With r²SCANh, we obtain for Ca7MgZn8O16 (Pmn21) (no spin) a formation enthalpy of -2.36 eV per atom. Calculations on K₁₅Ga₁₅O₂₈(NH₂)F₃ (P1, No. 1) with HSE06 hybrid DFT yield a formation enthalpy of -1.89 eV per atom. Calculations on Hf₄Ge₂N₃ (P6₃/mmc, No. 194) with r2SCAN meta-GGA yield a formation enthalpy of -1.30 eV per atom. With r2SCAN meta-GGA, we obtain for GaAlN₂ (P3m1, No. 156) a formation enthalpy of -1.13 eV per atom. With r2SCAN meta-GGA, we obtain for YOs2B2 (I4/mmm) a formation enthalpy of -0.45 eV per atom. Calculations on Y3Pa3Ge2Si9 (Pmm2) with r2SCAN meta-GGA yield a formation enthalpy of -0.60 eV per atom. With r²SCAN+U+rVV10, we obtain for GeMoO₅ (P2/c, No. 13) a formation enthalpy of -1.81 eV per atom. With r²SCAN+rVV10, we obtain for Fe2AsP3 (Pm) a formation enthalpy of -0.37 eV per atom. Calculations on HgIn2HfS6 (I41/amd) with r²SCAN+rVV10 yield a formation enthalpy of -0.94 eV per atom. Calculations on KBa2Pu2O6F (Cmc21) with r²SCAN+rVV10 yield a formation enthalpy of -3.21 eV per atom. With r²SCAN+rVV10, we obtain for Ti3Cu2ZnGa6 (I4/mmm) a formation enthalpy of -0.34 eV per atom. Calculations on ThAl4C4 (P-3m1) with r2SCAN meta-GGA yield a formation enthalpy of -0.25 eV per atom. Calculations on MgInSbTe (P4₂/m, No. 84) with r²SCAN+rVV10 yield a formation enthalpy of -0.52 eV per atom. Calculations on HoWO₄Cl (C2/m, No. 12) with r2SCAN meta-GGA yield a formation enthalpy of -2.85 eV per atom. Calculations on pyrochlore Dy₂Ge₂O₇ with r2SCAN meta-GGA yield a formation enthalpy of -2.87 eV per atom. With r2SCAN meta-GGA, we obtain for KAlO(TeO₃) (Cmc2₁, No. 36) a formation enthalpy of -2.12 eV per atom. Calculations on RbY₇Te₂₀ (P1̄, No. 2) with r²SCAN+rVV10 yield a formation enthalpy of -1.15 eV per atom. Calculations on PaRu₂In (Fm3̄m, No. 225) with r²SCAN+rVV10 yield a formation enthalpy of -0.42 eV per atom. With r2SCAN meta-GGA, we obtain for Mg₂Zr₃N₅ (C2/m, No. 12) a formation enthalpy of -1.68 eV per atom. Calculations on InAs₂O₆ (P6₃, No. 173) with HSE06 hybrid DFT yield a formation enthalpy of -1.38 eV per atom. Calculations on SiO2 (I-42d) with r2SCAN meta-GGA yield a formation enthalpy of -3.02 eV per atom. Experimentally, SiO2 (phase not stated) has a formation enthalpy of -217.7 kcal/mol (298 K, crystalline). With r²SCAN+rVV10, we obtain for Cs₂SrTa₂O₇ (I4/mmm, No. 139) a formation enthalpy of -3.03 eV per atom. With r²SCAN+rVV10, we obtain for CsCu₇ (C2/m, No. 12) a formation enthalpy of 0.11 eV per atom. Calculations on Mn₂PtAg (P4/mmm, No. 123) with r2SCAN meta-GGA yield a formation enthalpy of -0.39 eV per atom. Calculations on Ag₂CdTiO₄ (P2/c, No. 13) with HSE06 hybrid DFT yield a formation enthalpy of -1.49 eV per atom. With r²SCAN+rVV10, we obtain for BaSr₃Bi₂O (I4mm, No. 107) a formation enthalpy of -1.76 eV per atom. With r2SCAN meta-GGA, we obtain for MgZnO₂ (Fd3̄m, No. 227) a formation enthalpy of -2.25 eV per atom. With r²SCAN+rVV10, we obtain for CdZnS2 (I-42d) a formation enthalpy of -0.87 eV per atom. With r2SCAN meta-GGA, we obtain for Hf₂Si₃ (P4̄m2, No. 115) a formation enthalpy of -0.38 eV per atom. Calculations on Mn₃Al₄Si₃ (Im3̄m, No. 229) with r2SCAN meta-GGA yield a formation enthalpy of 0.10 eV per atom. Calculations on ZnSbO3F (Cm) with r²SCAN+rVV10 yield a formation enthalpy of -1.90 eV per atom. With r2SCAN meta-GGA, we obtain for Ti₅Si₃Te (C2/c, No. 15) a formation enthalpy of -0.79 eV per atom.